CuGaSiO4 [Cc] by DFT-r2SCAN => lattice parameter a 6.019 Å, lattice parameter b 10.40 Å, cell parameter along the c axis 5.676 Å